orthorhombic ordered Mg0.25Zn0.75O in Cmmm (uniaxial [100] strain of -2.4%) was studied in GGA-PBEsol (remark: without LO-TO splitting), where its top optical phonon equals 528 cm⁻¹.

Within LDA, orthorhombic TaNb2Au6In3 in Cmmm (remark: doubtful: it includes the strain energy of another functional's geometry) is found to have an energy of formation of -0.15 eV per atom.